{"formula": "BaSr2Ag6", "sg": "P6/mmm", "xc": "HSE", "electronic DOS in a window of about ±0.2 eV centered on the Fermi energy [states/eV per atom]": 0.327}
{"formula": "PdTe5", "sg": "P2/m", "case": "(100) surface, 15.3 Å film", "xc": "r2SCAN+SOC", "electronic DOS in a window of about ±0.2 eV centered on the Fermi energy [states/eV per atom]": 0.493}
{"formula": "tetragonal Ta8Cr", "sg": "I4/mmm", "case": "(110) facet, 20.6 Å film", "xc": "HSE", "electronic DOS in a window of about ±0.2 eV centered on the Fermi energy [states/eV per atom]": 0.990}
{"formula": "orthorhombic Ag5Sn", "sg": "Cmmm", "case": "(100) facet, 6.3 Å film", "xc": "GGA-PBEsol", "electronic DOS in a window of about ±0.2 eV centered on the Fermi energy [states/eV per atom]": 0.389}
{"formula": "rhombohedral Mn3Co3Si2", "sg": "R3m", "case": "(11-20) facet, 5.9 Å film", "xc": "DFT-LDA", "electronic DOS in a window of about ±0.2 eV centered on the Fermi energy [states/eV per atom]": 0.813, "degree of spin polarisation around E_F [%]": -13.45, "highest spin magnetic moment among all atomic sites [μB]": 3.954}
{"formula": "LaScNi2Ga2", "sg": "P-3m1", "case": "(10-10) surface, 3.7 Å film", "xc": "GGA-PBEsol", "electronic DOS in a window of about ±0.2 eV centered on the Fermi energy [states/eV per atom]": 0.967}
{"formula": "hexagonal Mg2Ni3P", "sg": "P6_3/mmc", "case": "(10-10) facet, 12.7 Å film", "xc": "GGA-PBEsol", "electronic DOS in a window of about ±0.2 eV centered on the Fermi energy [states/eV per atom]": 0.599}
{"formula": "tetragonal Ti2WSi2", "sg": "P4/mbm", "case": "(100) facet, 9.7 Å film", "xc": "DFT-LDA", "electronic DOS in a window of about ±0.2 eV centered on the Fermi energy [states/eV per atom]": 0.788}
{"formula": "tetragonal Mg3La4Ge", "sg": "P4/mmm", "case": "(110) facet, 13.9 Å film", "xc": "GGA-PBEsol", "electronic DOS in a window of about ±0.2 eV centered on the Fermi energy [states/eV per atom]": 0.924}
{"formula": "orthorhombic ScAlGe", "sg": "Cmcm", "xc": "HSE", "electronic DOS in a window of about ±0.2 eV centered on the Fermi energy [states/eV per atom]": 0.231}
{"formula": "monoclinic Ta3Nb2W5", "sg": "P2/m", "case": "(110) facet, 4.7 Å film", "xc": "r²SCAN", "electronic DOS in a window of about ±0.2 eV centered on the Fermi energy [states/eV per atom]": 0.892}
{"formula": "rhombohedral Pd3Ni4", "sg": "R3m", "case": "(11-20) facet, 5.2 Å film", "xc": "GGA-PBEsol", "electronic DOS in a window of about ±0.2 eV centered on the Fermi energy [states/eV per atom]": 1.798, "degree of spin polarisation around E_F [%]": -78.74, "highest spin magnetic moment among all atomic sites [μB]": 0.975}
{"formula": "Hf2IrCo2", "sg": "P4/mbm", "xc": "optB86b-vdW", "electronic DOS in a window of about ±0.2 eV centered on the Fermi energy [states/eV per atom]": 0.836}
{"formula": "orthorhombic Hf2ZrTiN2", "sg": "Amm2", "case": "(010) facet, 7.5 Å film", "xc": "HSE", "electronic DOS in a window of about ±0.2 eV centered on the Fermi energy [states/eV per atom]": 0.447}
{"formula": "trigonal Ni2AgIn2", "sg": "P3m1", "xc": "HSEsol", "electronic DOS in a window of about ±0.2 eV centered on the Fermi energy [states/eV per atom]": 0.420}
{"formula": "cubic RuCoGaGe", "sg": "F-43m", "case": "(110) facet, 8.3 Å film", "xc": "HSEsol", "electronic DOS in a window of about ±0.2 eV centered on the Fermi energy [states/eV per atom]": 0.339}